Simulation summary

Q: What does r2SCAN+rVV10 give for Hf3ZrO8 (I-42m)?
A: The B_0 is 206 GPa.

Task: estimate the DFT-r2SCAN result for eta-Hf3N2.
Answer: B_0 223 GPa

Q: What does DFT-r2SCAN give for Mn5Co6Ga (#65)?
A: The B_0 is 202 GPa.

Task: estimate the DFT-r2SCAN result for Sc11Ru4 (#225).
Answer: B_0 97 GPa